Calculated properties

r2SCAN+D3(BJ) run on rhombohedral MgGa₂Te₄ in R3̄m, two-dimensional crystal, 1-layer finished: E_vac − E_VBM = 4.7 eV
WC run on SnCdSe2 in P4/mmm, (110) surface, 11.6 Å film finished: DOS near E_F (about ±0.2 eV) = 0.191 states/eV per atom
HISS run on (110) cubic Ra₂PbTeO₆ surface in Fm3̄m, 9.2 Å thick film (remark: doubtful: it includes the strain energy of another functional's geometry) finished: E_surf = 0.8 J/m^2
DFT-r2SCAN run on cubic NbNi₅ in F4̄3m, neutral vacant niobium site, calculated in a cell of 24 atoms finished: average nearest-neighbor outward relaxation at the defect site = 0.022 Å, maximum host-atom displacement = 0.088 Å
DFT-PBEsol run on monoclinic Cd₃HgSe₄ in Pm finished: calculated gap between the highest occupied and lowest unoccupied levels = 0.104 eV, calculated maximum gap around the Fermi energy = 0.210 eV
PBEsol+DMFT run on orthorhombic Mn₃Ir₂Pt₁₀Ga in Pmm2, widely separated impurity pair finished: largest persistent d-electron local moment in the paramagnet = 3.828 μ_B, largest instantaneous d-shell magnetic moment = 3.956 μ_B
optB88-vdW run on rhombohedral In₃Te₄ in R3̄m finished: DOS near E_F (about ±0.4 eV) = 0.260 states/eV per atom
r2SCAN+rVV10 run on orthorhombic TiAl₂ in Pmmn finished: DOS near E_F (about ±0.2 eV) = 0.635 states/eV per atom
HISS run on Pt3In2 in P63/mmc, Re substituting for Pt, 1 in 24 finished: DOS near E_F (about ±0.4 eV) = 0.205 states/eV per atom
DFT-PBEsol run on triclinic Sn₃Ge₃STe₅ in P1, neutral native sulfur interstitial, 24-atom cell, chemical potentials of the pure elements finished: formation energy E_f = 0.7 eV
DFT-HSE06 run on rhombohedral TaWMo₄Al₂ in R3̄m, neutral aluminum antisite on the molybdenum site (8-fold site), 32-atom cell, chemical potentials of the pure elements (remark: doubtful: it includes the strain energy of another functional's geometry) finished: formation energy E_f = -1.2 eV
DFT-HSE06 run on Ba2SiSe3S in P21 finished: ρ_calc = 4.528 g/cm^3, mean nearest-neighbour distance = 2.497 Å, unit cell dimension a = 6.965 Å, lattice parameter b = 6.936 Å, c = 9.149 Å, conventional unit cell angle β = 108.4 degrees
rMS-RPBEl run on (112̄0) rhombohedral YNiCuZn surface in R3m, 8.3 Å thick film finished: work function φ = 3.8 eV
evGW@r2SCAN run on monoclinic Na₃InP₂O₈ in C2/m, selenium-for-oxygen substitution (site 3 of 3), on 1 of 24 sublattice sites finished: calculated maximum gap around the Fermi energy = 6.522 eV, calculated gap between the highest occupied and lowest unoccupied levels = 6.522 eV
DFT-HSE06 run on NbMo₂SSe₅, neutral vacant selenium site (site 1 of 5) in a sheet, calculated in a cell of 27 atoms (remark: doubtful) finished: work function φ = 5.6 eV
r2SCAN+rVV10 run on W3ReS7Se in P3m1 finished: DOS near E_F (about ±0.4 eV) = 0.207 states/eV per atom
DFT-r2SCAN run on orthorhombic Ti₂NbVSi₄ in Pmmm finished: DOS near E_F (about ±0.4 eV) = 0.527 states/eV per atom
DFT-PBEsol run on Ag₈Zn₂Ga, thin film exposing the (001) face, film thickness ~12 Å, plane indexed on the ordered lattice, Li replacing the outermost Ag atoms finished: DOS near E_F (about ±0.2 eV) = 0.344 states/eV per atom
r2SCAN+D3(BJ)-ATM run on cubic RhZn₇ in Fm3̄m, neutral rhodium antisite on the zinc site (next to 12 Zn), calculated in a cell of 32 atoms finished: DOS near E_F (about ±0.4 eV) = 0.349 states/eV per atom
DFT (LDA) run on Nb3VGa2C2 in P3m1 finished: DOS near E_F (about ±0.2 eV) = 0.489 states/eV per atom
DFT-PBEsol run on CV2 in Pbcn, (001) surface, 5.0 Å film finished: E_surf = 3.6 J/m^2
rVV10 run on cubic UNiPt₄ in F4̄3m finished: atomic volume = 18 A^3/atom
GAM run on triclinic Rb₅Co₂O₄ in P1̄ finished: highest spin magnetic moment among all atomic sites = 2.315 μ_B
PET-OMAD-S (machine-learned potential) run on hexagonal Ca₃PdAl₃Ge₂ in P6̄2m finished: atomic volume = 20 A^3/atom
DFT-r2SCAN run on (100) tetragonal Li₂SrSnSe₄ surface in I4̄2m, 3.5 Å thick film finished: E_surf = 0.4 J/m^2
DFT-PBEsol run on SrSi2 in R-3m finished: DOS near E_F (about ±0.4 eV) = 0.208 states/eV per atom
DFT-PBEsol run on Ti3InN in R-3m, Ag substituting for Ti, 1 in 21 finished: unit cell dimension a = 5.915 Å, c = 7.216 Å, average distance from the dopant site to its 2 nearest neighbors = 2.239 Å, per-atom volume change ΔV/V_0 = 0.818 %
TM run on trigonal ZrRhAs in P31m, neutral arsenic antisite on the rhodium site, calculated in a cell of 27 atoms (remark: doubtful: the average over energy may be far from the value at the Fermi level itself, and can even change the other way) finished: DOS near E_F (about ±0.4 eV) = 0.522 states/eV per atom
DFT-PBEsol run on orthorhombic Pd₈InSn₂ in Immm finished: Debye temperature Θ_D from the average sound velocity = 275.8 K
DFT-r2SCAN run on La2PdCu3Sn4 in C222, Al substituting for Sn (site 2 of 3), 1 in 12 finished: unit cell dimension a = 6.360 Å, lattice parameter b = 6.388 Å, c = 10.60 Å, average distance from the dopant site to its 4 nearest neighbors = 2.537 Å, per-atom volume change ΔV/V_0 = -1.263 %
DFT-HSE06 run on monoclinic Mg₃Y₄Co₂ in P2/m finished: formation energy from the elements = 0.0 eV atom⁻¹
HISS run on BeCd3SeTe3 in Cm finished: electron band mass = 0.17 m0